Simulation summary

We ran r2SCAN molecular dynamics on one impact of a neutral 8 eV He atom on adsorbate-free W(100) (normal incidence, impact parameters 1.86 and 1.99 Å to two top-layer W atoms, slab at 0 K, depth measured from the topmost host atom, positive inward) (remark: one trajectory, not a mean) and found that its distance from the projectile to the nearest atom at 0.7 fs is 3.50 Å, its distance from the projectile to the nearest atom at 4 fs is 2.97 Å, its distance from the projectile to the nearest atom at 7.4 fs is 2.50 Å, its distance from the projectile to the nearest atom at 10.9 fs is 2.12 Å, its distance from the projectile to the nearest atom at 14.7 fs is 1.89 Å and its distance from the projectile to the nearest atom at 19.3 fs is 1.59 Å.
When one impact of a neutral 6.8 eV Xe atom on bare Pt(111) (incident at 30° from the normal, on a line that passes 1.38 Å from Pt at the top and 1.12 Å from Pt at the top, slab at 0 K, depths below the host's highest atom, negative above it) is calculated with r2SCAN molecular dynamics (remark: one trajectory, not a mean), the distance from the projectile to the nearest atom at 1.3 fs is 4.45 Å, the distance from the projectile to the nearest atom at 24 fs is 3.77 Å, the distance from the projectile to the nearest atom at 44.4 fs is 3.17 Å, the distance from the projectile to the nearest atom at 65 fs is 2.60 Å, the distance from the projectile to the nearest atom at 87.8 fs is 2.17 Å and the distance from the projectile to the nearest atom at 93.5 fs is 2.15 Å.
We ran r2SCAN molecular dynamics on one impact of a neutral 14 eV Ar atom on graphite(0001) (incident at 45° from the normal, on a line that passes 2.00 Å from C at the top and 1.01 Å from C at the top, slab at 0 K, depths below the host's highest atom, negative above it) (remark: one trajectory, not a mean) and found that its distance from the projectile to the nearest atom at 45.6 fs is 2.17 Å, its distance from the projectile to the nearest atom at 57.7 fs is 2.57 Å, its distance from the projectile to the nearest atom at 69.6 fs is 2.73 Å, its distance from the projectile to the nearest atom at 81.5 fs is 3.12 Å, its distance from the projectile to the nearest atom at 93.2 fs is 3.47 Å and its distance from the projectile to the nearest atom at 105 fs is 3.70 Å.
When one impact of a neutral 35 eV Ar atom on bare silicon (100) with p(2×2) dimer buckling (impact along the surface normal, target point offset 0.1 Å from the highest Si, initial lateral distances 0.10 Å to top Si and 1.82 Å to subsurface Si (1.4 Å deep), substrate temperature 0 K, depths referenced to the highest host atom, positive inward) is calculated with r2SCAN molecular dynamics (remark: one trajectory, not a mean), the distance from the projectile to the nearest atom at 81.6 fs is 3.14 Å, the distance from the projectile to the nearest atom at 162.9 fs is 3.20 Å, the distance from the projectile to the nearest atom at 240 fs is 3.19 Å, the distance from the projectile to the nearest atom at 296.8 fs is 3.36 Å and the distance from the projectile to the nearest atom at 350.8 fs is 3.97 Å.